Simulation summary

Task: estimate the HSE06 hybrid DFT result for Bi on Si's site in diamond cubic Si in Fd-3m (charge +1) (remark: from a small supercell, whose images affect the defect strongly).
Answer: on-site IFC of Bi (isotropic) 12.6 eV/Å²

Q: What does DFT (PBEsol) give for a substitutional bismuth impurity at the aluminum site in α-Al₂O₃ in R3̄c, No. 167 (neutral charge state)?
A: The on-site IFC of Bi (softest axis) is 16.9 eV/Å², the on-site IFC of Bi (intermediate axis) is 30.3 eV/Å² and the on-site force constant of Bi along the stiffest direction is 30.3 eV/Å².

Task: estimate the r2SCAN meta-GGA result for a substitutional bismuth impurity at the silicon site in 3C-SiC in F4̄3m, No. 216 (net charge +1 e).
Answer: on-site IFC of Bi (isotropic) 27.7 eV/Å²

Q: What does r2SCAN meta-GGA give for a substitutional bismuth impurity at the gallium site in ZB GaAs (neutral charge state)?
A: The on-site IFC of Bi (isotropic) is 9.5 eV/Å².